Computed values

Task: estimate the DFT (LDA) result for a (110)-oriented tetragonal WGeSi surface [I4mm] (film thickness 11.6 Å).
Answer: work function 4.60 eV

Q: What does DFT (PBE) give for a thin (001)-oriented layer of NiSi (≈11 Å thick, Si → Ge substitution at the outermost Si sites)?
A: The work function is 4.47 eV.